Computed values

P-Ti3AlC
functional: DFT-PBEsol
D(E) averaged from about 0.2 eV below to about 0.2 eV above E_F: 0.584 states/eV per atom

RuMo2SiN2 (P4mm, No. 99)
functional: TM
D(E) averaged from about 0.2 eV below to about 0.2 eV above E_F: 0.757 states/eV per atom

Ni2Ag2In5Bi (P3m1, No. 156), at 2 GPa
functional: DFT-PBEsol
remark: doubtful
D(E) averaged from about 0.2 eV below to about 0.2 eV above E_F: 0.461 states/eV per atom

W3Pd2 (I4/mmm, No. 139), on the lattice of Nb3Pd2
functional: rMS-RPBEl
D(E) averaged from about 0.2 eV below to about 0.2 eV above E_F: 0.793 states/eV per atom

PtAu2AgIn2 (R3m, No. 160)
functional: DFT-PBEsol
D(E) averaged from about 0.2 eV below to about 0.2 eV above E_F: 0.394 states/eV per atom

Pt7Co (Fm-3m, No. 225)
functional: DFT (LDA)
D(E) averaged from about 0.2 eV below to about 0.2 eV above E_F: 1.552 states/eV per atom
spin polarization ratio near the Fermi energy: -26.96 %
largest local magnetic moment (spin contribution): 2.026 μ_B

Pu4As3P (Pm-3m, No. 221), +1.5% biaxial strain in the (001) plane
functional: HISS
remark: doubtful: the cells may be in different spin or electronic states, so their differences needn't come from the stated change
D(E) averaged from about 0.2 eV below to about 0.2 eV above E_F: 0.396 states/eV per atom
spin polarization ratio near the Fermi energy: 86.78 %
largest local magnetic moment (spin contribution): 4.730 μ_B

La2Ir3NiP4 (P-4m2, No. 115), +1.2% shear strain between [110] and [001]
functional: DFT-PBEsol
D(E) averaged from about 0.2 eV below to about 0.2 eV above E_F: 0.567 states/eV per atom
energy relative to the unstrained structure: 0.693 meV/atom
shear component of the stress tensor: 1.124 GPa

Mn3CdGe2 (P6/mmm, No. 191)
functional: WC
D(E) averaged from about 0.2 eV below to about 0.2 eV above E_F: 0.679 states/eV per atom
spin polarization ratio near the Fermi energy: -37.67 %
largest local magnetic moment (spin contribution): 2.290 μ_B

CeRhCoSnSi (Imm2, No. 44)
functional: DFT-PBEsol
D(E) averaged from about 0.2 eV below to about 0.2 eV above E_F: 1.530 states/eV per atom
largest local magnetic moment (spin contribution): 0.001 μ_B

Sc3Ag2Hg (P4/mmm, No. 123)
functional: BEEF-vdW
D(E) averaged from about 0.2 eV below to about 0.2 eV above E_F: 0.987 states/eV per atom

α-Ti (P63/mmc), +2.25% shear strain between [0001] and [11-20]
functional: rSCAN
remark: doubtful: the average over energy may be far from the value at the Fermi level itself, and can even change the other way
D(E) averaged from about 0.2 eV below to about 0.2 eV above E_F: 0.962 states/eV per atom

Zr3W2 (I4/mmm, No. 139), +1.6% uniaxial strain along [001], other dimensions held
functional: HSE03
D(E) averaged from about 0.2 eV below to about 0.2 eV above E_F: 1.022 states/eV per atom
energy relative to the unstrained structure: 1.792 meV/atom
uniaxial stress σ (positive in tension): 1.923 GPa

Au2AgCu2Ga2 (C2/m, No. 12)
functional: r²SCAN+SOC
D(E) averaged from about 0.2 eV below to about 0.2 eV above E_F: 0.255 states/eV per atom

Co2PtPdNi4 (Pmm2)
functional: optB88-vdW+SOC
D(E) averaged from about 0.2 eV below to about 0.2 eV above E_F: 1.509 states/eV per atom
largest local magnetic moment (spin contribution): 1.759 μ_B
largest absolute orbital contribution to an atom's magnetic moment: 0.105 μ_B

Mg3YTe4 (Cmmm, No. 65)
functional: DFT-HSE06
D(E) averaged from about 0.2 eV below to about 0.2 eV above E_F: 0.285 states/eV per atom

Au2NiSn (R3m, No. 160)
functional: MS0
D(E) averaged from about 0.2 eV below to about 0.2 eV above E_F: 0.553 states/eV per atom
average electron speed at the Fermi level: 6.202 10⁵ m/s

NbSnAs (P4/nmm, No. 129), on the lattice of NbGeAs
functional: LDA (VWN)
D(E) averaged from about 0.2 eV below to about 0.2 eV above E_F: 0.303 states/eV per atom

Sc4BiSe3 (I4/mmm)
functional: DFT (LDA)
D(E) averaged from about 0.2 eV below to about 0.2 eV above E_F: 0.571 states/eV per atom

YRh2Zn3 (P6/mmm, No. 191)
functional: OFR2
D(E) averaged from about 0.2 eV below to about 0.2 eV above E_F: 0.585 states/eV per atom

MnWP2 (P63/mmc, No. 194)
functional: PBEsol+SOC
D(E) averaged from about 0.2 eV below to about 0.2 eV above E_F: 0.496 states/eV per atom
largest local magnetic moment (spin contribution): 1.604 μ_B
largest absolute orbital contribution to an atom's magnetic moment: 0.014 μ_B

Co3AuAl4 (P3m1, No. 156)
functional: PBEsol+SOC
D(E) averaged from about 0.2 eV below to about 0.2 eV above E_F: 0.826 states/eV per atom
largest local magnetic moment (spin contribution): 1.406 μ_B
largest absolute orbital contribution to an atom's magnetic moment: 0.084 μ_B

YZr2Rh4Zn (R-3m)
functional: TM
D(E) averaged from about 0.2 eV below to about 0.2 eV above E_F: 0.710 states/eV per atom

CaZnGa3 (I-4m2, No. 119)
functional: DFT (LDA)
D(E) averaged from about 0.2 eV below to about 0.2 eV above E_F: 0.191 states/eV per atom

AuRh7 (Fm-3m, No. 225), -2.4% uniaxial strain along [110]
functional: DFT-r2SCAN
D(E) averaged from about 0.2 eV below to about 0.2 eV above E_F: 1.572 states/eV per atom
energy relative to the unstrained structure: 9.479 meV/atom
uniaxial stress σ (positive in tension): -9.443 GPa

ScPdNiGa (P63mc, No. 186)
functional: DFT-HSE06
D(E) averaged from about 0.2 eV below to about 0.2 eV above E_F: 0.524 states/eV per atom

CuAl6 (I4/mmm), -2.25% biaxial strain in the (001) plane, other dimensions held
functional: DFT-r2SCAN
D(E) averaged from about 0.2 eV below to about 0.2 eV above E_F: 0.336 states/eV per atom
energy relative to the unstrained structure: 11.55 meV/atom
avg. in-plane stress (+ = tension): -5.710 GPa

Cu3AsTe4 (I-42m)
functional: DFT-r2SCAN
D(E) averaged from about 0.2 eV below to about 0.2 eV above E_F: 0.324 states/eV per atom

Mg4LaAl3 (P4/mmm, No. 123), on the lattice of Mg4LaGa3
functional: MS1
D(E) averaged from about 0.2 eV below to about 0.2 eV above E_F: 0.355 states/eV per atom

ScAg5As (P4/mmm, No. 123), +2% biaxial strain in the (001) plane
functional: DFT (LDA)
D(E) averaged from about 0.2 eV below to about 0.2 eV above E_F: 0.521 states/eV per atom
energy relative to the unstrained structure: 2.818 meV/atom
avg. in-plane stress (+ = tension): 1.271 GPa

CrIr3 (P63/mmc, No. 194), +1.5% uniaxial strain along [0001]
functional: DFT (LDA)
D(E) averaged from about 0.2 eV below to about 0.2 eV above E_F: 0.848 states/eV per atom
largest local magnetic moment (spin contribution): 0.000 μ_B

NiAgAl2 (Fm-3m, No. 225)
functional: PBEsol+SOC
D(E) averaged from about 0.2 eV below to about 0.2 eV above E_F: 0.230 states/eV per atom